{"compound": "the reaction Ta(CH3)3Cl* + Al(CH3)2Cl2* → Ta(CH3)4Cl* + Al(CH3)Cl2* on Al-terminated Al3Ta(110)", "method": "rev-vdW-DF2", "remark": "this method puts whole depositions too far uphill", "reaction energy (each species adsorbed separately) [eV]": 0.39}
{"compound": "ZrCo6Ge6", "space_group": "P6/mmm", "system": "r2SCAN structure", "method": "GGA-PBEsol", "mean Fermi velocity [×10⁵ m/s]": 3.52}
{"compound": "MoF5 + CH3F abstraction channel of the gas-phase MoF6 + CH3 reaction", "method": "transition-state theory with Eckart tunneling on PBE0-D3(BJ)//ωB97X-D3(BJ)", "remark": "not checked against measurements", "log10 of the rate constant in cm³ molecule⁻¹ s⁻¹ (100 °C, high-pressure limit)": -12.4, "log10 of the rate constant in cm³ molecule⁻¹ s⁻¹ (200 °C, high-pressure limit)": -12.2, "log10 of the rate constant in cm³ molecule⁻¹ s⁻¹ (300 °C, high-pressure limit)": -12.1, "log10 of the rate constant in cm³ molecule⁻¹ s⁻¹ (400 °C, high-pressure limit)": -11.9}
{"compound": "(In, Mo) co-doped rutile TiO2 with 2 In and 1 Mo on Ti sites in 8 formula units", "system": "lowest-energy ordering found, stress-free Imm2 structure, ideal rutile setting with a ≤ b", "method": "GGA-PBEsol", "remark": "not checked against measurements", "lattice constant a [Å]": 4.721, "lattice constant b [Å]": 4.721, "lattice constant c [Å]": 3.054, "volume per formula unit [Å³]": 33.99, "largest deviation of a cell angle from 90° [degrees]": 3.0}
{"compound": "InGaZnO4 (amorphous)", "system": "Ga atom (bonded to 4 O and 1 H; to 4 O without the defect; 2.10 Å from the defect) at an O vacancy holding one H (charge -1; as H on metal; the missing O was bonded to 2 In and 1 Ga; nearest metals Ga at 2.1 Å, Ga at 2.3 Å, In at 2.6 Å, In at 2.8 Å and In at 3.5 Å)", "method": "LAK on r2SCAN geometries", "remark": "such values missed their lab check; a learned potential made the glass; it may ionize in a larger cell; metals trap two of the electrons, and in HSE06 such forms are almost never as stable as charge +1", "quadrupole coupling C_Q of ⁷¹Ga [MHz]": 35.1}
{"compound": "amorphous oxide with a metal composition of In:Ga:Zn = 3:1:1", "system": "In atom (with a share of the trapped electrons; neighbours O at 2.16, 2.22, 2.25, 2.32 and 2.33 Å; nearest metal In at 2.88 Å; 1.8 Å from the defect) at an O vacancy (charge 0; the missing O was bonded to 3 In; nearest metals In at 1.7 Å, In at 1.8 Å, In at 2.2 Å, In at 3.2 Å and Ga at 3.6 Å)", "method": "LAK on r2SCAN geometries", "remark": "such values missed their lab check, which had only other elements; a learned potential made the glass", "quadrupole coupling C_Q of ¹¹⁵In [MHz]": 182, "field-gradient asymmetry η": 0.72}
{"compound": "amorphous In-Ga oxide (In:Ga = 1:1)", "system": "O atom (bonded to 1 In and 2 Ga; 3.28 Å from the defect) at an O vacancy (charge 0; the missing O was bonded to 2 In and 1 Ga; nearest metals In at 1.8 Å, In at 2.3 Å, Ga at 3.0 Å, Ga at 3.1 Å and Ga at 3.3 Å)", "method": "LAK on r2SCAN geometries", "remark": "such values missed their lab check; a learned potential made the glass; the sign means little, as η is near 1", "quadrupole coupling C_Q of ¹⁷O [MHz]": 4.67}
{"compound": "antipolar Pbca-ZrO2 with 18.8% of the host cations replaced by germanium", "system": "fully relaxed, single Zr26Ge6O64 SQS", "method": "r²SCAN", "remark": "not checked against measurements; the monoclinic phase is strongly distorted", "energy relative to the monoclinic phase [meV per formula unit]": 104.8}